Calculated properties

At the r2SCAN+rVV10 level, iridium (111) surface, bare before adsorption, with 11.8 × 10¹⁴ Cl atoms/cm² adsorbed (periodic surface cell, 0.76 nm² in area) (remark: a rebuilt layer, which a real surface needn't reach; from a provisional projection) shows a mean ICOHP of the intact back bonds to Ir before the modification (surface Ir bonded to 1 Cl of the added atoms) of -1.53 eV and a mean ICOHP of the intact back bonds to Ir after the modification (surface Ir bonded to 1 Cl of the added atoms) of -1.50 eV. At the rev-vdW-DF2 level, the elementary step H<sub>2</sub>* + Br* → HBr* + H* on Al<sub>3</sub>Sc(111) with mixed Al/Sc termination shows a H-H distance in the transition state (breaking bond) of 1.81 Å, a H-Br distance in the transition state (forming bond) of 1.46 Å, a magnitude of the transition state's imaginary frequency (rigid slab) of 268 cm-1, a net Bader charge on the adsorbate in the transition state of -0.90 e and a zero-point correction to the forward barrier of -0.07 eV. According to DFT-r2SCAN, an H atom (neighbours Zn at 1.72 Å (which has 3 O), In at 1.91 Å (4 O); nearest O at 2.51 and 2.58 Å) at an O vacancy holding one H (charge -1; as H on metal; the missing O was bonded to 3 In and 1 Zn; nearest metals In at 2.1 Å, Zn at 2.3 Å, In at 2.5 Å, In at 2.8 Å and Ga at 3.0 Å) in amorphous InGaZnO4 (remark: such values missed their lab check, which had only other elements; a learned potential made the glass; it may ionize in a larger cell; metals trap two of the electrons, and in HSE06 such forms are almost never as stable as charge +1; includes a lasting rearrangement of the glass) has a quadrupole coupling C_Q of ²H of 0.047 MHz and a field-gradient asymmetry η of 0.54. At the ωB97M-V//ωB97X-D3(BJ) level, gaseous AlMe2(OEt) (name: ethoxodimethylaluminium) (remark: the ion is at best metastable) shows a root-mean-square radius of the extra electron's orbital in the relaxed anion of 2.6 Å. At the r2SCAN + transition-state theory level, an O vacancy holding two H in amorphous In-Ga oxide (In:Ga = 1:1) (mean over sites) (remark: a learned potential made the glass; not checked against measurements) shows a log10 of the lowest-barrier hop's rate per second (charge 0, H moves among the metals, at 100 °C) of -4.9, a log10 of the lowest-barrier hop's rate per second (charge 0, H moves among the metals, at 250 °C) of 0.3 and a log10 of the lowest-barrier hop's rate per second (charge 0, H moves among the metals, at 400 °C) of 3.2. According to DD-PBE0, interstitial O in amorphous In-Ga-Zn oxide (In:Ga:Zn = 2:1:2) (at a site where it rests at charge 0 as a peroxide ion, with O bonded to Ga at 2.05 Å, In at 2.24 Å, and O bonded to Ga at 1.91 Å, In at 2.21 Å) (remark: a learned potential made the glass; not checked against measurements, and a related check on crystals missed; one site in one model) has a transition level below conduction band (0/-2) of 1.07 eV and a transition level above valence band (0/-2) of 2.15 eV. According to r2SCAN+rVV10, the removal of one surface atom as H2O(g) on OH-terminated a-Al<sub>2</sub>O<sub>3</sub> with 7.2 HCl/nm² adsorbed (rearranged structure) (periodic surface cell, 1.11 nm² in area) (remark: not checked against measurements; a rebuilt layer, which a real surface needn't reach; an upper bound; one patch of a glass that a learned potential made) has a removal energy (at the easiest site found, with any ligands taken from the surface) of 1.20 eV. According to binary-encounter-Bethe (BEB) theory on Hartree-Fock orbitals with an ωB97M-V threshold, gaseous MgBr2 (name: magnesium dibromide) (remark: not checked against measurements) has a peak total electron-impact ionization cross section of 10.9 Å² and an electron energy at the peak of the ionization cross section of 57 eV. According to DFT-HSE06, orthorhombic Ga<sub>9</sub>Pd<sub>2</sub>Lu<sub>3</sub> (space group Immm) (r2SCAN-relaxed structure, a < b < c) has a ballistic conductance per area (across the (001) plane) of 0.167 ×10¹⁵ S/m², a ballistic conductance per area (across the (100) plane) of 0.216 ×10¹⁵ S/m², a ballistic conductance per area (across the (010) plane) of 0.180 ×10¹⁵ S/m², a ballistic conductance per area (across the (110) plane) of 0.218 ×10¹⁵ S/m², a ballistic conductance per area (across the (101) plane) of 0.211 ×10¹⁵ S/m² and a ballistic conductance per area (across the (011) plane) of 0.191 ×10¹⁵ S/m². According to r2SCAN on HSE06 geometries, Ag<sub>Si</sub> in α-quartz silica (charge -2, spin 1/2, about C2 symmetry, nucleus: O with 2 Si at 1.59 to 1.64 Å, 4.67 Å from the atom with the most spin, mean of 2 alike) (remark: in a test radical the isotropic part was over 25% off the all-electron value) has an isotropic ¹⁷O hyperfine coupling a of -4.48 MHz and an axial ¹⁷O hyperfine coupling b (A∥ = a + 2b) of -0.70 MHz. At the r2SCAN+rVV10 level, an N atom (bonded to 2 C and Hf; one of 4 alike) of gaseous tetrakis(ethylmethylamido)hafnium (Hf(NEtMe)4) (free molecule) shows a bond length N-C of 1.45 Å and a bond length N-Hf of 2.03 Å. According to DFT-HSE06, La substituting for Al in amorphous Al<sub>2</sub>O<sub>3</sub> sandwiched between Ru(0001) electrodes (mixed O/Ru site (3 O, 2 Ru), 2.8 Å from the electrode's outermost plane at interface 1, 10.5×10¹³ cm⁻²) (remark: one site in one model; the defect moves or rebonds away from this site; includes another atom's leaving its site; another form of the defect shifts it differently; run without spin; only its sign was checked against measurements) has a shift of the electron barrier (positive if the effective work function rises) of 0.01 eV.